First-principles data

* monoclinic NbAg$_{2}$Au$_{2}$ (Cm): PET-OMat-S (machine-learned potential) formation energy per atom 0.07 eV atom⁻¹
* NbWSe2Te2 (P3m1): HSE06 (remark: doubtful: it includes the strain energy of another functional's geometry) formation energy per atom -0.53 eV atom⁻¹
* HfTi3Mo2Pt2 (I4mm): MACE-MPA-0 (machine-learned potential) formation energy per atom -0.62 eV atom⁻¹
* orthorhombic Fe$_{6}$MnPdB$_{4}$ (Amm2): BEEF-vdW formation energy per atom -0.21 eV atom⁻¹
* trigonal Li$_{3}$LuSc$_{2}$Te$_{6}$ (P$\bar{3}$1m): PBEsol formation energy per atom -1.22 eV atom⁻¹
* HfZrTi2Ta4Ge4 (Amm2): optB88-vdW (remark: doubtful: it includes the strain energy of another functional's geometry) formation energy per atom -0.49 eV atom⁻¹
* Ti2FeSn3 (Cmmm): r2SCAN (remark: not the ground state; doubtful) formation energy per atom -0.16 eV atom⁻¹
* monoclinic Ga$_{2}$Sb$_{2}$Te$_{5}$Se (Cm): HSE06+D3(BJ) formation energy per atom -0.24 eV atom⁻¹
* Be2Cd2STe3 (Pmm2): BLYP+D4 formation energy per atom -0.53 eV atom⁻¹
* monoclinic ordered Bi$_{2}$Se$_{0.5}$Te$_{2.5}$ (C2/m): r2SCAN+D3(BJ) formation energy per atom -0.30 eV atom⁻¹
* monoclinic CaZn$_{4}$O$_{5}$ (C2/m): r2SCAN formation energy per atom -1.84 eV atom⁻¹
* Pt5Au4 (I4/mmm): HSE06 formation energy per atom 0.04 eV atom⁻¹